Calculated properties

| Compound | Space group | Case | Functional | Remark | Result |
|---|---|---|---|---|---|
| β-ZrF4(100) decorated with a single ZrF4 unit | - | reaction Zr* + en(g) → Zr(en)* (en = ethylenediamine) at the added Zr atom (originally bonded to 6 F), in-plane supercell area: 1.54 nm2 | HSE06-D3(BJ)//r2SCAN+rVV10 | not checked against measurements | ΔE_rxn for the ligand-uptake step -3.09 eV |
| decomposition of surface-bound N2H4 to surface-bound NH2NH and H on Ru(0001) with 2.9 coadsorbed PF3 per nm² | - | periodic surface cell of 1.02 square nanometres | RPBE//rev-vdW-DF2 | any barrier to entering the layer is left out | TS energy vs. gas-phase reactant 0.09 eV |
| hydroxylated α-cristobalite SiO2(101) (single silanols, 4.9 OH/nm²) | - | band of the Si-O stretch of OH bonded to Si (mixed with the motion of the slab's own bonds; the higher in wavenumber of 2 such; one mode per cell) at the reacting site before the step O-MoCl4* + H2O → O-MoCl3(OH)* + HCl (earlier: MoCl5 binds at O-H and loses Cl as HCl), slab model with a cell area of 1.6 nm² | r2SCAN+rVV10 | - | mean bond length ⟨r⟩ of the stretching bonds 1.622 Å; k_∥ (Cartesian, interatomic, along the bond) 27.1 eV/Å²; weight of the assigned motion in the band 56 % |
| decomposition of surface-bound HCOOH to surface-bound CHOH and O on Ir(111) with 2.9 coadsorbed PF3 per nm² | - | periodic surface cell of 1.03 square nanometres | harmonic transition-state theory on optB88-vdW//rev-vdW-DF2 | the same calculation in rev-vdW-DF2 missed its lab check on clean surfaces' barriers | log10 k_fwd (s⁻¹) at 200 °C 1.6; log10 k_fwd (s⁻¹) at 300 °C 3.4; log10 k_fwd (s⁻¹) at 400 °C 4.7; log10 of the reverse rate constant in s⁻¹ at 300 °C, per site at unit coverages 5.7 |
| bare monoclinic HfO2(-111) | - | O atom (bonded to O and 2 Hf of the surface) of adsorbed atomic O, coverage 0.76 per nm² | r2SCAN+rVV10 | - | oxygen–oxygen bond length to the surface 1.49 Å; shortest O–Hf bond length to the surface 2.18 Å; maximum O–Hf bond distance to the substrate 2.30 Å; vertical distance above the highest heavy atom of the adsorbate-free surface 0.3 Å |
| wurtzite aluminum nitride | P6_3mc | Si–Ti complex (Si(Al)–Ti(Al)), charge 0, spin 1, about C1 symmetry, nucleus: Si with 4 N at 1.72 to 1.79 Å, part of the defect, 3.17 Å from the atom with the most spin | HSE06 | the isotropic part lacks core polarization | A_iso(²⁹Si) -18.0 MHz; silicon-29 dipolar hyperfine coupling constant (A∥ − A_iso)/2 -0.66 MHz |
| monoclinic ZrO2 | P21/c | Ga on Zr's site next to interstitial F, charge -1, spin 1/2, about C1 symmetry, nucleus: O with 1 O at 2.07 Å and 3 Zr at 2.09 to 2.17 Å, 2.07 Å from the atom with the most spin | r2SCAN on HSE06 geometries | this charge is never the stable one; in a test radical the isotropic part was over 25% off the all-electron value | isotropic part of the ¹⁷O hyperfine tensor -68.6 MHz; axial component of the ¹⁷O hyperfine tensor, (A∥ − A_iso)/2 -59.0 MHz |
| amorphous In-Ga-O with In:Ga = 1:5 | - | Ga atom (neighbours O at 1.81, 1.82, 1.89 and 1.93 Å; nearest metal Ga at 2.79 Å; 2.06 Å from the defect) at an O vacancy (charge +2; the missing O was bonded to 3 Ga; nearest metals Ga at 1.7 Å, Ga at 2.1 Å, Ga at 2.2 Å, Ga at 2.5 Å and Ga at 3.3 Å) | HSE06 on r2SCAN geometries | such values missed their lab check; a learned potential made the glass | nuclear quadrupole coupling constant C_Q of ⁷¹Ga 25.4 MHz; quadrupole asymmetry parameter η 0.84 |
| pristine (111) facet of Ni | - | ordered monolayer of the carboxylic acid C13H23F3O2 (R-COOH → RCOO* + ½ H2, R = 12,12,12-trifluorododecyl), Γ = 4.81 molecules nm⁻², 1/cell | optB88-vdW on rev-vdW-DF2 geometries | this kind of calculation missed its lab check; such changes were mostly too negative; noisy by about 0.05 eV | work function shift relative to the uncoated surface 0.07 eV |
| Ta5N6 | P6_3/mcm | interstitial H diffusion | PBEsol on rescaled r2SCAN geometries | not checked against measurements; the real crystal is probably full of vacancies, unlike this ideal one | activation energy for migration along [001] neglecting zero-point energy 1.31 eV; ZPE-corrected migration barrier in the [001] direction (ZPE from r2SCAN) 1.13 eV |
| the reaction W(C6H6)2(g) + 12 O3(g) → W(s) + C6H6(g) + 6 CO2(g) + 3 H2(g) + 12 O2(g) | - | - | RPBE//rev-vdW-DF2 | this method missed its lab check, putting depositions too far uphill | reaction energy (electronic) -43.85 eV; Gibbs free energy of reaction at 200 °C and 1 bar partial pressure of each gas -50.11 eV; Gibbs free energy of reaction at 300 °C and 1 bar partial pressure of each gas -51.36 eV; Gibbs free energy of reaction at 400 °C and 1 bar partial pressure of each gas -52.59 eV |
| an extra Co atom in amorphous Zn2SiO4 | - | charge +1, Fermi level at mid-gap, mean over cells' lowest sites | r2SCAN+rVV10 on r2SCAN geometries | not checked against measurements; a learned potential made the glass; charge or spin leaves the guest in some cells | E_sol (ref. bulk Co) 0.24 eV; E_sol vs. isolated Co atom -4.65 eV |
| sapphire (aluminum oxide) | - | C–Zn complex (C(O)–Zn(Al)), charge -1, spin 1, about C1 symmetry, nucleus: Zn with 4 O at 1.95 to 2.16 Å and 1 C at 2.14 Å, part of the defect, 2.14 Å from the atom with the most spin | DD-PBE0 on HSE06 geometries | - | C_Q(⁶⁷Zn) 13.8 MHz; Voronoi atomic spin population ρ 0.083 electrons |
| gaseous Zn(NEt2)2 | - | name: bis(diethylamido)zinc | binary-encounter-Bethe (BEB) theory on G0W0 levels//ωB97X-D3(BJ) | not checked against measurements | electron kinetic energy at the ionisation cross-section peak (E_peak) 76 eV |
| the reaction Al(CH3)2ClI* → Al(CH3)ClI* + CH3* on Al/Cu-terminated η2-CuAl(001) (axes b < c < a) | - | - | harmonic transition-state theory on RPBE//rev-vdW-DF2 | - | log10 k_fwd (s⁻¹) at 200 °C 1.4; log10 k_fwd (s⁻¹) at 300 °C 3.2; log10 k_fwd (s⁻¹) at 400 °C 4.5; log10 of the reverse rate constant in s⁻¹ at 300 °C, per site at unit coverages -1.2 |
| diamond cubic Si | Fd-3m | S on Si's site next to interstitial Ni, charge +1, spin 1/2, about C1 symmetry, nucleus: Si with 1 S at 2.32 Å and 3 Si at 2.34 to 2.37 Å, 4.21 Å from the atom with the most spin | HSE06 | the isotropic part lacks core polarization | eigenvalue of A(²⁹Si) closest to zero 0.45 MHz; ²⁹Si A-tensor principal component of second-largest magnitude 0.75 MHz; largest-magnitude principal value of the ²⁹Si hyperfine tensor -15.4 MHz |
| a single Sn adatom on Cu(110) | - | - | transition-state theory on r2SCAN+rVV10 | this method missed its lab check on barriers | hop frequency per pathway in the second easiest direction at 25 °C 5.6e-10 s⁻¹; hop frequency per pathway in the second easiest direction at 100 °C 1.2e-05 s⁻¹; hop frequency per pathway in the second easiest direction at 250 °C 1.1 s⁻¹; hop frequency per pathway in the second easiest direction at 400 °C 610 s⁻¹ |
| 4H-silicon carbide | P6_3mc | Al–vacancy complex (Al(Si)–Va(C)), h site of C, k site of Si, net magnetization 0 μB in the +1 charge state and 1 μB in the 0 charge state, +1 charge state in a metastable structure | DD-r2SCAN | such barriers missed their lab check, and real ones can be far lower | activation barrier for capture of an electron at charge +1, Marcus model 0.53 eV; classical barrier for hole capture at charge state 0 (configuration-coordinate diagram) 1.39 eV; non-radiative hole-capture barrier by Marcus theory, starting from charge state 0 1.33 eV |
| amorphous Ga-Zn-O with Ga:Zn = 1:5 | - | Zn atom (bonded to 4 O at 1.90 to 2.06 Å), quenched structure 3, no defects | LAK on r2SCAN geometries | such values missed their lab check; a learned potential made the glass | ⁶⁷Zn quadrupolar coupling constant C_Q -18.7 MHz |
| a single Ir adatom at an A step (with a square microfacet) of Pd(111) | - | - | transition-state theory on PBEsol | the same calculation in r2SCAN+rVV10 missed its lab check on barriers; the adatom is metastable, as it's lower once it enters or rearranges the surface; functionals disagree on its spin | hop frequency per pathway along the bottom of the step at 25 °C 0.012 s⁻¹; hop frequency per pathway along the bottom of the step at 100 °C 9.4 s⁻¹; hop frequency per pathway along the bottom of the step at 250 °C 19000 s⁻¹; hop frequency per pathway along the bottom of the step at 400 °C 1.3e+06 s⁻¹ |
| zinc-blende GaAs | F-43m | Bi on Ga's site, neutral | HSE06 (partly with r2SCAN force constants) + T-matrix | not checked against measurements; from a small supercell, whose images affect the defect strongly | lowest resonant phonon-scattering frequency, sharp or broad, from the scattering phase shifts 1.2 THz |
| perovskite cell of 8 KTaO3 units with 4 of its tantalum atoms replaced by niobium | - | Cc structure, single quasi-random supercell, no applied stress, pseudo-cubic axes a, b, c from shortest to longest | PBEsol on r2SCAN+rVV10 geometries | not checked against measurements | average Born effective charge of Nb along the a axis 8.33 e; mean niobium dynamical effective charge along the b axis 8.32 e; mean niobium Born dynamical charge along c 8.32 e; average Born effective charge of O along the a axis -3.22 e; mean oxygen dynamical effective charge along the b axis -3.21 e; mean oxygen Born dynamical charge along c -3.21 e |
| Li/P co-substituted GaN in the layered hexagonal phase, kept flat, with cation-site fractions of 12.5% and 12.5%, respectively | - | no applied stress, one SQS realization with cell contents Ga36Li6P6N48 | r2SCAN | not checked against measurements | unit-cell parameter a 3.275 Å; c lattice parameter 4.640 Å |
| a-InGaZnO4 with 6.9 surface OH sites per nm² | - | loss peak (mostly the O-H stretch of hydrogen-bonded OH bonded to Ga and In) in the infrared difference spectrum (after less before, reacting groups only, field normal to the surface, 20 cm-1 line width) of the step O-SiH3* + H2O → O-SiH2(OH)* + H2 (earlier: SiH3(NiPr2) binds at O-H and loses NiPr2 as HNiPr2), slab model with a cell area of 1.2 nm² | r2SCAN+rVV10 | such values missed their lab check in r2SCAN+rVV10; one small patch, and a learned potential made the glass; the product may have lower forms | harmonic wavenumber 3379 cm⁻¹ |